DFT results

Task: estimate the DD-PBE0 on HSE06 geometries result for the indium-indium pair (In_Hf–In_Hf) in m-hafnium(IV) oxide (charge -1, spin 1/2, about C1 symmetry, nucleus: O with 3 Hf at 2.04 to 2.15 Å, 2.74 Å from the atom with the most spin) (remark: this charge is never the stable one).
Answer: Fermi contact hyperfine coupling a_iso of ¹⁷O -9.43 MHz, ¹⁷O anisotropic hfi parameter (A∥ − a)/2 -9.40 MHz, ¹⁷O C_Q -1.24 MHz and ∫(ρ↑ − ρ↓) dV over the atom's Voronoi cell 0.053 electrons

Q: What does PBEsol on HSE06 geometries give for the magnesium-zinc pair (Mg_Al–Zn_Al) in sapphire (aluminum(III) oxide) (charge 0, spin 1, about C1 symmetry, nucleus: O with 3 Al at 1.86 to 1.95 Å and 1 Zn at 2.07 Å, 2.55 Å from the atom with the most spin)?
A: The Fermi contact hyperfine coupling a_iso of ¹⁷O is -9.19 MHz, the ¹⁷O anisotropic hfi parameter (A∥ − a)/2 is -11.4 MHz and the ∫(ρ↑ − ρ↓) dV over the atom's Voronoi cell is 0.169 electrons.

Q: What does DD-PBE0 on HSE06 geometries give for the chlorine-fluorine pair (Cl_O–Fᵢ) in monoclinic zirconium(IV) oxide (charge +1, spin 1/2, on the O site with 3 Zr at a mean 2.09 Å, about C1 symmetry, nucleus: O with 3 Zr at 2.18 to 2.37 Å and 1 Cl at 2.21 Å, with the most spin) (remark: this charge is never the stable one)?
A: The Fermi contact hyperfine coupling a_iso of ¹⁷O is -49.5 MHz, the ¹⁷O anisotropic hfi parameter (A∥ − a)/2 is -105 MHz, the ¹⁷O C_Q is -10.0 MHz and the ∫(ρ↑ − ρ↓) dV over the atom's Voronoi cell is 0.650 electrons.

Q: What does HSE06 hybrid DFT give for the aluminum-carbon pair (Al_Zr–C_O) in hafnium zirconate (space group Pc) (polar orthorhombic phase, Hf and Zr in alternate (001) planes, charge 0, spin 1/2, on the O site with 1 Hf and 2 Zr at a mean 2.11 Å, about C1 symmetry, nucleus: O with 2 Hf at 2.03 to 2.14 Å and 1 Zr at 2.09 Å, 2.73 Å from the atom with the most spin)?
A: The Fermi contact hyperfine coupling a_iso of ¹⁷O is -10.5 MHz, the ¹⁷O anisotropic hfi parameter (A∥ − a)/2 is -4.09 MHz, the ¹⁷O C_Q is 1.47 MHz, the EFG asymmetry parameter η is 0.30, the ∫(ρ↑ − ρ↓) dV over the atom's Voronoi cell is 0.027 electrons and the atomic s spin population ρ_s (PAW sphere) is 0.001 electrons.

Task: estimate the r²SCAN on HSE06 geometries result for the beryllium-carbon pair (Be_Ga–C_O) in beta-gallium sesquioxide (charge 0, spin 1/2, on the Ga site with 4 O at a mean 1.84 Å and the O site with 3 Ga at a mean 1.87 Å, about C1 symmetry, nucleus: O with 1 Be at 1.67 Å and 3 Ga at 2.00 to 2.09 Å, 2.8 Å from the atom with the most spin) (remark: this charge is never the stable one; in a test radical the isotropic part was over 25% off the all-electron value).
Answer: Fermi contact hyperfine coupling a_iso of ¹⁷O -15.3 MHz and ¹⁷O anisotropic hfi parameter (A∥ − a)/2 -4.74 MHz

Q: What does DD-PBE0 on HSE06 geometries give for Bi on Ti's site in anatase TiO2 (space group I41/amd) (charge 0, spin 1/2, about D2d symmetry, nucleus: O with 3 Ti at 1.88 to 2.04 Å, 4.35 Å from the atom with the most spin, mean of 4 alike) (remark: this charge is never the stable one)?
A: The Fermi contact hyperfine coupling a_iso of ¹⁷O is -5.07 MHz, the ¹⁷O anisotropic hfi parameter (A∥ − a)/2 is -2.42 MHz, the ¹⁷O C_Q is -1.22 MHz and the ∫(ρ↑ − ρ↓) dV over the atom's Voronoi cell is 0.014 electrons.

Q: What does r²SCAN on HSE06 geometries give for Ti on Mg's site in MgO (space group Fm-3m) (charge +1, spin 1/2, about D4h symmetry, nucleus: O with 1 Ti at 2.01 Å and 5 Mg at 2.14 to 2.21 Å, 2.01 Å from the atom with the most spin, mean of 2 alike) (remark: in a test radical the isotropic part was over 25% off the all-electron value)?
A: The Fermi contact hyperfine coupling a_iso of ¹⁷O is 2.82 MHz and the ¹⁷O anisotropic hfi parameter (A∥ − a)/2 is -0.21 MHz.